Simulation summary

crystal; space group; case; theory; electron affinity χ [eV]
monoclinic MoMgF₆; C2/m, #12; nanosheet, 1 monolayer; rVV10; 6.25